Pd3Al (space group Pm-3m), on the lattice of Pd3In; hybrid DFT (HSE06); lowest optical phonon at the zone centre (negative if imaginary) 70.82 cm⁻¹
magnesium fluorotitanate (space group R-3); DFT (r2SCAN) (remark: without LO-TO splitting); top optical phonon 666 cm⁻¹